| Formula | Symmetry | Functional | Result |
|---|---|---|---|
| tetragonal Sc2OsTl intermetallic | No. 123 | r²SCAN | interband imaginary permittivity ε″ at 3 eV 18; interband imaginary permittivity ε″ at 5 eV 10 |
| orthorhombic terbium aluminum germanide (Tb2Al3Ge4) | No. 64 | r²SCAN | interband imaginary permittivity ε″ at 0.5 eV 46; interband imaginary permittivity ε″ at 0.75 eV 38; interband imaginary permittivity ε″ at 1 eV 42; interband imaginary permittivity ε″ at 1.25 eV 44; interband imaginary permittivity ε″ at 1.5 eV 43; interband imaginary permittivity ε″ at 2 eV 35 |
| tetragonal calcium lanthanum rhodium arsenide (CaLaRh5As2) | No. 123 | r²SCAN | interband imaginary permittivity ε″ at 3 eV 9.3; interband imaginary permittivity ε″ at 5 eV 6.5 |
| cubic uranium cobalt boride (U2Co21B6) | No. 225 | r²SCAN | interband imaginary permittivity ε″ at 0.5 eV 102; interband imaginary permittivity ε″ at 0.75 eV 59; interband imaginary permittivity ε″ at 1 eV 43; interband imaginary permittivity ε″ at 1.25 eV 46; interband imaginary permittivity ε″ at 1.5 eV 37; interband imaginary permittivity ε″ at 2 eV 27 |